First-principles data

| compound | symmetry | theory | result |
|---|---|---|---|
| Mn2Nb2O7 | C2/m | r2SCAN+U | Pugh's ductility index (B/G) 3.36; speed of longitudinal sound waves 5.79 km s⁻¹; shear wave velocity 2.67 km s⁻¹; mean sound velocity v_m 3.01 km s⁻¹; T_Debye 370 K; κ_min 1.1 W/(m K) |
| ordered Ta0.5Nb0.5O2 | C2/m | DFT-r2SCAN | stiffness coefficient c44 39.9 GPa; stiffness coefficient c55 52.3 GPa; stiffness coefficient c66 54.7 GPa; stiffness coefficient c15 -2.4 GPa; stiffness coefficient c25 2.0 GPa; stiffness coefficient c35 -6.1 GPa |
| CsPuIrO6 | C2/m | r2SCAN+U | g(E_F) 0.12 per eV per atom |
| Cs2Ca2NpO6 | C2/m | r2SCAN+U | distance to the convex hull 52 meV/atom; density 5.22 g/cm^3 |
| C22H18N4O6 | P-1 | DFT-HSE06 | calculated band gap 2.87 eV |
| MgCo4O8 | C2/m | r2SCAN+U | average Bader charge of Mg 1.78 e; average Bader charge of Co 1.59 e; average Bader charge of O -1.02 e |
| Ba3PtGa2 | C2/c | DFT-r2SCAN | g(E_F) 0.44 per eV per atom |
| Ba2Mn(BO3)2 | C2/m | DFT-HSE06 | calculated band gap 5.23 eV |